Computed values

compound & space group & case & method & remark & principal ⁵⁷Fe hyperfine value (smallest in size) [MHz] & principal ⁵⁷Fe hyperfine value (middle in size) [MHz] & principal ⁵⁷Fe hyperfine value (largest in size) [MHz] & core-polarization part of the isotropic ⁵⁷Fe hyperfine coupling [MHz] \\
\hline
hexagonal GaN & - & $\mathrm{Fe_{Ga}}$–$\mathrm{Zn_{Ga}}$ center, charge 0, spin 2, about C1 symmetry, nucleus: Fe with 4 N at 1.87 to 1.95 Å, part of the defect and with the most spin & DFT-HSE06 & transition-metal guests' couplings missed their lab check; the orbital term is left out, and may be large & -11.9 & -15.5 & -18.0 & -31.6 \\
diamond cubic Si & Fd$\bar{3}$m & $\mathrm{Au_{Si}}$–$\mathrm{Fe_{i}}$ center, charge 0, spin 3/2, about Cs symmetry, nucleus: Fe with 9 Si at 2.40 to 2.91 Å and 1 Au at 2.56 Å, part of the defect and with the most spin & DFT-HSE06 & transition-metal guests' couplings missed their lab check; the orbital term is left out, and may be large & -3.05 & -11.1 & -11.7 & -31.5 \\